{"formula": "Zr6Cu7Zn16", "sg": "Fm-3m", "case": "(211) surface", "xc": "r²SCAN", "E_surf [J m-2]": 1.8}
{"formula": "Hf4O32Sr23V(1 1 0) surface", "sg": "Cmmm", "xc": "r²SCAN", "E_surf [J m-2]": 0.6}
{"formula": "Pb15CuS48", "sg": "Cm", "case": "(010) surface", "xc": "r²SCAN+rVV10", "remark": "perhaps lowered by a distortion", "E_surf [J m-2]": 0.6}
{"formula": "IrLaSc(1 0 0) surface", "sg": "P4/nmm", "xc": "r²SCAN+rVV10", "E_surf [J m-2]": 1.2}
{"formula": "Ta2MoS6", "sg": "Cm", "case": "(001) surface", "xc": "r²SCAN+rVV10", "E_surf [J m-2]": 0.2}
{"formula": "Hf3Pd3Al2", "sg": "P63/mcm", "case": "(11-20) surface", "xc": "r²SCAN", "E_surf [J m-2]": 2.0}
{"formula": "SbBr3", "sg": "Pnma", "case": "(001) surface", "xc": "r²SCAN+rVV10", "E_surf [J m-2]": 0.2}
{"formula": "TiV4W(2 0 -1) surface", "sg": "C2/m", "xc": "r²SCAN", "E_surf [J m-2]": 2.6}
{"formula": "kesterite-type Cu2MgS4Sn(1 2 3) surface", "xc": "r²SCAN", "remark": "may be polar", "E_surf [J m-2]": 0.6}
{"formula": "Bi14Mo5O36(1 0 0) surface", "sg": "C2", "xc": "r²SCAN", "E_surf [J m-2]": 0.4}
{"formula": "KN2Nb(1 1 1) surface", "sg": "Pbca", "xc": "r²SCAN", "remark": "perhaps lowered by a distortion", "E_surf [J m-2]": 1.5}
{"formula": "Fe8Hf3Mn(02-21) surface", "sg": "R3m", "xc": "r²SCAN", "E_surf [J m-2]": 2.6}